rev-vdW-DF2 predicts that MgSn3O4 (space group P4mm) has a mean electron mass of 0.49 electron masses.

GGA-PBEsol predicts that Pb4CdS4Te (space group I4/m) (+1% strain along the [100] axis, no transverse cell relaxation) has a mean electron mass of 0.22 electron masses.

r²SCAN predicts that ordered Sn0.25Si0.75O2 (space group C2) ((001)-plane biaxial strain: +1.5%) has a mean electron mass of 0.74 electron masses.

HSE06+D3(BJ) gives C12H12S4 (space group P21/c) (P = 4 GPa) a mean electron mass of 5.52 electron masses.

GGA-PBEsol gives K2Sn4SeS7 (space group P1) ((010)-plane biaxial strain: +3%) a mean electron mass of 0.76 electron masses.

GGA-PBEsol gives BeCd5Se6 (space group P3m1) a mean electron mass of 0.08 electron masses.

r2SCAN+rVV10 gives PdPtGe2S6 (space group Cm) a mean electron mass of 0.54 electron masses.

HSE12s gives a sheet of MgCl2 a mean electron mass of 0.41 electron masses.